Simulation summary

rhombohedral CdGeTe$_{2}$ (space group #160) was studied in r2SCAN+rVV10, where its bulk elastic modulus equals 21 GPa.

Within r2SCAN meta-GGA, tetragonal AgCuAl$_{2}$Se$_{4}$ (space group #121) is found to have a κ$_{L}$ along the highest-κ direction at room temperature (r2SCAN, BTE) of 2.57 W/(m·K), a lattice contribution to the thermal conductivity at room temperature (directional average, single isotope per element, r2SCAN + BTE) of 2.28 W/(m·K), a proportion of heat-carrying phonon scattering due to four-phonon interactions in an r2SCAN BTE calculation at room temperature of 23.0 %, a MFP below which phonons contribute 50% of κ$_{lat}$ at room temperature (r²SCAN, BTE) of 23.7 nm, a κ$_{ph}$,a (300 K, r2SCAN BTE) of 2.57 W/(m·K) and a b-axis lattice thermal conductivity at room temperature from the Boltzmann transport equation with r2SCAN of 2.57 W/(m·K).

The (001) surface of Tl2PdSe2 (space group Cmc21) was studied in r2SCAN+rVV10, where its E$_{surf}$ equals 0.31 J/m².

Within r2SCAN with the coupling to phonons, monoclinic Sc$_{3}$O$_{2}$S$_{2}$ (space group #12) is found to have a linear specific heat coefficient γ$_{el}$ (r2SCAN, incl. any SOC correction) of 9.98 mJ/(mol K²).

monoclinic Pb$_{3}$Ga$_{4}$Al$_{6}$HfO$_{20}$ (space group #12) was studied in r2SCAN meta-GGA, where its ΔE$_{f}$ equals -2.60 eV/atom.

Within r2SCAN meta-GGA, MgBe2S3 (space group I-4m2) (temperature: 300, grain: 20) is found to have a κ$_{L}$ along the highest-κ direction at room temperature (r2SCAN, BTE) of 40.09 W/(m·K), a lattice contribution to the thermal conductivity at room temperature (directional average, single isotope per element, r2SCAN + BTE) of 35.38 W/(m·K), a proportion of heat-carrying phonon scattering due to four-phonon interactions in an r2SCAN BTE calculation at room temperature of 5.0 %, a MFP below which phonons contribute 50% of κ$_{lat}$ at room temperature (r²SCAN, BTE) of 76.9 nm, a κ$_{ph}$,a (300 K, r2SCAN BTE) of 40.09 W/(m·K) and a b-axis lattice thermal conductivity at room temperature from the Boltzmann transport equation with r2SCAN of 40.09 W/(m·K).

Within r2SCAN+U, tetragonal Ba$_{3}$TiO$_{5}$ (space group #130) is found to have a calculated band gap of 3.38 eV.

trigonal ErSiS (space group #156) was studied in r2SCAN meta-GGA, where its average volume per atom equals 20.3 Å^3/atom.